Simulation summary

Au8 Cu4 Y1 (I4/mmm, tetragonal), (100) slab, slab: large; RPBE; RPBE ΔE_ads(*F): -1.408 eV
Cr2SiO4 (Fddd), (111) surface; r2SCAN; surface energy: 0.84 J m-2
Ag4 Sn4 Sr3 (Immm, orthorhombic); r2SCAN; E_f: -0.46 eV atom⁻¹
Pd4Zn (R-3m); r2SCAN (remark: the magnetic order is undecided); max. atomic moment: 0.29 μ_B; saturation magnetization: 0.10 T; magnitude of the spin polarization at the Fermi level: 50 %; E(lowest non-FM order) − E(FM): -1 meV per magnetic atom
Ba1 Rh1 Sn4 (Cmcm, orthorhombic); r2SCAN+rVV10; density: 7.74 g/cm^3; energy above the convex hull of competing phases: 31 meV atom⁻¹; cohesive energy (E_coh): 4.20 eV atom⁻¹; total DOS at the Fermi energy: 0.40 per eV per atom
Hf4 N5 Sc1 (R-3m, rhombohedral), Cu_i center; r2SCAN; binding energy (BE) of one additional Cu atom: -6.76 eV; ΔV on adding one Cu atom: 13.9 Å^3; change in total cell magnetisation on addition of one copper atom: 0.00 μ_B
Ti3Sn7O20 (Cmmm), neutral O vacancy, O-rich; r2SCAN; E_form: 4.26 eV
La1 Ni1 O3 (Pnma, orthorhombic), (121) slab; r2SCAN; r²SCAN adsorption energy of H: -2.001 eV
Ba8 Bi8 In8 Mg1 O48 Sr7 (P1, triclinic); B3LYP; net spin moment: 0.00 μ_B/atom
rock salt MgSe (Fm-3m, cubic); r2SCAN; shear modulus G: 47 GPa; Young's modulus of elasticity: 113 GPa
Pd1 Sn1 Tm1 (Pnma, orthorhombic); r2SCAN; density: 10.23 g/cm^3; energy above the convex hull of competing phases: 15 meV atom⁻¹; total DOS at the Fermi energy: 0.39 per eV per atom
Cu1 Hg2 In1 S4 (I-4, tetragonal), (102) slab; r2SCAN; surface energy: 0.40 J m-2
CuAlOS (P4/nmm); HSE06; theoretical direct band gap: 1.69 eV
Li23AgMn4Cl32 (C2/m); r2SCAN+U; shear modulus G: 19 GPa; Young's modulus of elasticity: 47 GPa
N2S3O5 (P21/c), (001) surface; r2SCAN+rVV10; surface energy: 0.17 J m-2
C1 Os1 V2 (P6_3/mmc, hexagonal); r2SCAN; shear modulus G: 144 GPa; Young's modulus of elasticity: 373 GPa
Pd3Zn (I4/mmm), (111) surface; r2SCAN; surface energy: 1.56 J m-2
Ir1 Sb1 (P6_3/mmc, hexagonal); PBEsol; E_f: -0.17 eV atom⁻¹
Bi1 Mg2 O4 (Fd-3m, cubic), (110) slab; r2SCAN; surface energy: 1.10 J m-2
I6 Na2 Nb1 (P321, trigonal); HSE06; theoretical direct band gap: 1.09 eV
Bi1 Pr2 Sn3 (Amm2, orthorhombic), (100) slab; r2SCAN; surface energy: 0.75 J m-2
Ag1 As4 Ho4 Pd3 (Pm, monoclinic); r2SCAN; B_0: 107 GPa
lisiguangite (BiCuPtS3); r2SCAN; E_f: -0.47 eV atom⁻¹
Ag8 Bi7 F32 Mo1 (C2/m, monoclinic); r2SCAN0; E_f: -2.17 eV atom⁻¹